Calculated properties

B on Ga's site next to Fe on Ga's site in wurtzite GaN (P63mc) (charge 0, C1 symmetry, local vibrational mode: the 5th highest of 7, in a phonon gap) was studied in DFT (r2SCAN), where its angle between the c axis and the displacement of the defect B atom equals 87 °.
Within DFT (r2SCAN), an aluminum–hydrogen defect pair (Al_La–Hᵢ) in hexagonal lanthanum sesquioxide (P3̄m1) (charge +1, C1 but nearly Cs symmetry, local vibrational mode: the 6th highest of 7) is found to have an angle between the c axis and the displacement of the defect Al atom of 12 °.